DFT results

- ZrTaNb2 (P4/mmm): r2SCAN number of electrons in occupied 4d states per Zr atom 3.1, Zr 4d-band center vs. EF (occupied states) -1.42 eV, number of electrons in occupied 5d states per Ta atom 4.0, Ta 5d-band center vs. EF (occupied states) -1.75 eV, number of electrons in occupied 4d states per Nb atom 4.3, Nb 4d-band center vs. EF (occupied states) -1.63 eV
- Rb2Zn2Te3 (C2/m): r2SCAN+rVV10 number of electrons in occupied 4p states per Rb atom 6.0, mean energy of the filled rubidium 4p states measured from the valence band edge -11.66 eV, number of electrons in occupied 3d states per Zn atom 10, mean energy of the filled zinc 3d states measured from the valence band edge -7.53 eV, number of electrons in occupied 5s states per Te atom 1.9, mean energy of the filled tellurium 5s states measured from the valence band edge -11.07 eV
- K2Al2O(OH)6 (Aea2): r2SCAN number of electrons in occupied 1s states per H atom 0.3, mean energy of the filled hydrogen 1s states measured from the valence band edge -5.27 eV
- TiNbVZn (P4mm): r2SCAN number of electrons in occupied 3d states per Ti atom 3.0, Ti 3d-band center vs. EF (occupied states) -1.31 eV, number of electrons in occupied 4d states per Nb atom 4.6, Nb 4d-band center vs. EF (occupied states) -1.84 eV, number of electrons in occupied 3d states per V atom 4.0, V 3d-band center vs. EF (occupied states) -1.34 eV